Simulation summary

CaSn2O4 in Imma, point defect Ga_Sn (6-fold site), on 1 of 8 sublattice sites; DFT-r2SCAN; substitutional energy 0.20 eV
Ge8SSe7 in Pm, point defect As_Se (site 3 of 5), on 1 of 14 sublattice sites; vdW-DF3-opt2; substitutional energy 1.26 eV
Fe3Ge in Pm-3m, Be substituting for Fe, 1 in 24; DFT-r2SCAN (remark: doubtful); substitutional energy 0.39 eV
Sc5FeZn4 in P4/mmm, point defect Al_Zn (next to 8 Sc and 6 Zn), on 1 of 16 sublattice sites; DFT-HSE06; substitutional energy -0.25 eV
Ti3Ga5 in Pmmm, point defect Mn_Ti (next to 8 Ga and 4 Ti), on 1 of 12 sublattice sites; DFT-PBEsol; substitutional energy 1.12 eV
TiNbCo4Al2 in P-4m2, point defect Zr_Ti, on 1 of 4 sublattice sites; vdW-DF (remark: doubtful: it includes the strain energy of another functional's geometry); substitutional energy 0.38 eV
L12 Fe3Ga, point defect Ag_Ga, on 1 of 8 sublattice sites; DFT-r2SCAN; substitutional energy 2.04 eV
CuAl2-type Ta2Ni, point defect Mg_Ta, on 1 of 16 sublattice sites; DFT-HSE06; substitutional energy 1.33 eV
AgZnGa in P3m1, point defect Al_Ga, on 1 of 9 sublattice sites; TM (remark: doubtful: it includes the strain energy of another functional's geometry); substitutional energy 0.04 eV
In4GaAl3Sb8 in R3m, point defect Pb_In (site 1 of 2), on 1 of 8 sublattice sites; PET-MAD-S 1.6 (machine-learned potential); substitutional energy 0.82 eV
Pt2Zn3Sn2 in P6_3/mmc, point defect Mg_Sn, on 1 of 12 sublattice sites; PET-OMat-S (machine-learned potential); substitutional energy -0.41 eV
Sr2Pd4InAs3 in C222, point defect La_Sr, on 1 of 6 sublattice sites; OFR2 (remark: doubtful: it includes the strain energy of another functional's geometry); substitutional energy -0.83 eV
Ge7S2Se3Te2 in Cm, Bi substituting for Te (site 2 of 2), 1 in 6; DFT (LDA) (remark: doubtful: it includes the strain energy of another functional's geometry); substitutional energy 1.22 eV
La2RhBi4 in P-4m2, Pb substituting for Bi (site 2 of 3), 1 in 16; DFT-r2SCAN; substitutional energy 0.32 eV
Nb3WC4 in R-3m, point defect Ta_W, on 1 of 4 sublattice sites; DFT-PBEsol; substitutional energy -1.65 eV
Ti3Se in P1, point defect Te_Se, on 1 of 8 sublattice sites; MACE-MPA-0 (machine-learned potential); substitutional energy 1.19 eV
HfZr5P6 in C2/m, Ta substituting for Zr (site 3 of 3), 1 in 15; DFT-r2SCAN; substitutional energy 2.12 eV
cubic double perovskite Ba2ZnWO6, point defect Mo_W, on 1 of 4 sublattice sites; DFT-PBEsol; substitutional energy 0.87 eV
Ti12NiAl3 in P4/mmm, point defect Cd_Al (site 2 of 2), on 1 of 6 sublattice sites; optB88-vdW (remark: doubtful: it includes the strain energy of another functional's geometry); substitutional energy 0.99 eV
Ti2NbIn in Fm-3m, point defect Pb_In, on 1 of 8 sublattice sites; PET-OMat-S (machine-learned potential); substitutional energy 0.34 eV
cubic Laves phase LaAl2 in Fd-3m, point defect In_Al, on 1 of 16 sublattice sites; DFT-HSE06; substitutional energy 0.02 eV
Ti3Rh2Pt2 in C2/m, Zn substituting for Pt, 1 in 8; r2SCAN+rVV10; substitutional energy 1.14 eV
Cu2Al2Se3Te in C2, point defect P_Se (site 2 of 2), on 1 of 12 sublattice sites; DFT-r2SCAN; substitutional energy 1.20 eV
La4GeBiTe2 in P2/m, point defect In_Bi, on 1 of 4 sublattice sites; DFT-r2SCAN; substitutional energy 1.88 eV
Ti2CuSn in P4/mmm, point defect Pd_Cu, on 1 of 8 sublattice sites; DFT-r2SCAN; substitutional energy -0.83 eV
HgZn2Se3 in Cc, point defect As_Se (site 2 of 3), on 1 of 18 sublattice sites; DFT (LDA) (remark: doubtful: it includes the strain energy of another functional's geometry); substitutional energy 1.64 eV
γ-Ti3O5 in C2/c, point defect Si_Ti (site 1 of 2), on 1 of 12 sublattice sites; DFT-HSE06 (remark: doubtful: the cell isn't fully relaxed); substitutional energy 1.67 eV
ScMn4Al8 in C2/m, Tl substituting for Al (12-fold site), 1 in 16; MACE-MPA-0 (machine-learned potential); substitutional energy 1.99 eV
perovskite LaInO3, point defect Rh_In, on 1 of 8 sublattice sites; optB86b-vdW (remark: doubtful: it includes the strain energy of another functional's geometry); substitutional energy 2.09 eV
Nb3Au2 in I4/mmm, point defect Fe_Au, on 1 of 10 sublattice sites; DFT-HSE06 (remark: doubtful: it includes the strain energy of another functional's geometry); substitutional energy 1.00 eV
Sc10Ga3As3 in P-62m, Si substituting for Ga, 1 in 6; DFT-r2SCAN; substitutional energy -0.51 eV
In5GaSb6 in P1, point defect Pb_In (site 2 of 3), on 1 of 15 sublattice sites; SevenNet-0 (machine-learned potential); substitutional energy 0.41 eV